Calculated properties

Compound & Symmetry & Theory & Result \\
\hline
orthorhombic Ca$_{11}$SnSb$_{9}$ & Iba2 & r²SCAN+rVV10 & average Bader charge of Ca 1.39 e; average Bader charge of Sn -0.11 e; average Bader charge of Sb -1.69 e \\
Hf$_{2}$SnC MAX phase & - & r²SCAN & abs. cross section per particle volume (small sphere in water, 400–700 nm) 13 μm²/μm³; abs. cross section per particle volume (small sphere in water, 700–1350 nm) 6.9 μm²/μm³ \\
Y3AgSnS7 & P63 & r²SCAN & number of electrons in occupied 4d states per Ag atom 9.8; occupied Ag 4d band centre relative to the VBM -3.49 eV; number of electrons in occupied 4d states per Y atom 1.7; number of electrons in occupied 5s states per Sn atom 1.2; occupied Sn 5s band centre relative to the VBM -8.47 eV; number of electrons in occupied 5p states per Sn atom 1.9 \\
monoclinic La$_{3}$Pd$_{4}$Ge$_{2}$ & C2/m & r²SCAN & worst-axis ρ$_{0λ}$ 46.9 ×10⁻¹⁶ Ω m² \\
monoclinic NiRh$_{3}$B$_{2}$ & C2/m & r²SCAN & interband contribution to ε$_{2}$ at 3 eV 11; interband contribution to ε$_{2}$ at 5 eV 9.1 \\
Ta4Nb5Pd & P4/mmm & r²SCAN & atomic volume 17.7 Å³ per atom \\
C17H14BrFO2S & P-1 & r²SCAN & electronic band gap at the r2SCAN level without SOC 3.51 eV \\
orthorhombic MgMnVO$_{4}$ & C222$_{1}$ & r²SCAN+U & density of states effective mass for electrons 13 m₀; electron effective density of states (Nc) at 300 K 1.2e+21 cm^-3; ΔE to next CB (same spin) 0.00 eV; effective hole mass 40 m₀; valence-band density-of-states effective mass 17 m₀; effective valence band density of states (300 K) 1.8e+21 cm^-3 \\
tetragonal TiCu$_{2}$Zn$_{3}$ & P4/mmm & r²SCAN & C$_{11}$ 173 GPa; C$_{12}$ 94.1 GPa; C$_{13}$ 114 GPa; C$_{33}$ 157 GPa; C$_{44}$ 104 GPa; C$_{66}$ 71.0 GPa \\
tetragonal PdTl$_{2}$ & I4/mcm & r²SCAN & average Bader volume of Pd 18.7 Å³; average Bader volume of Tl 24.5 Å³ \\
RbK2Tb(PO4)2 & P-3m1 & r²SCAN & m$_{h}$ (∥ ab) 9.2 m₀; hole effective mass along the c axis 5.4 m₀ \\
monoclinic CaNi$_{2}$Sb$_{2}$ & C2/m & r²SCAN & main component V$_{zz}$ of the EFG tensor at Ca -1.55 ×10²¹ V/m²; electric field gradient asymmetry η at the calcium nucleus 0.68; absolute value of eQV_zz/h at the calcium nucleus 1.53 MHz; highest ν$_{NQR}$(Ca) 0.311 MHz; main component V$_{zz}$ of the EFG tensor at Ni 2.14 ×10²¹ V/m²; electric field gradient asymmetry η at the nickel nucleus 0.08 \\